DFT results

With r2SCAN meta-GGA, we obtain for Pt2CuZn4 (P21/c) a PDOS(EF) of platinum 5d orbitals per eV per atom of Pt of 0.15, a PDOS(EF) of copper 3d orbitals per eV per atom of Cu of 0.054 and a PDOS(EF) of zinc 3d orbitals per eV per atom of Zn of 0.007.